DFT results

| Compound | Case | Method | Remark | Electron affinity [eV] |
|---|---|---|---|---|
| ordered In0.5Ga0.5Se | isolated sheet | HSE06@PBE | doubtful | 4.18 |